Calculated properties

Compound	Space group	Case	Theory	Result
Pb4GeCSn2	P-4m2	(1+1) SL	revTPSS	average DOS within approximately ±0.4 eV of the Fermi level 0.377 states/eV per atom
InGaSe2	Pmn21	-	PET-OMAD-S (machine-learned potential)	modulus of rigidity (Hill average) 18.39 GPa; Young's modulus (Voigt–Reuss–Hill average) 45.52 GPa; max. Γ phonon freq. (computed cell) 257.8 cm⁻¹; polycrystalline Poisson's ratio ν (Hill average) 0.237; longitudinal sound speed in the polycrystalline material 3.001 km s⁻¹; S-wave velocity of the polycrystalline material 1.761 km s⁻¹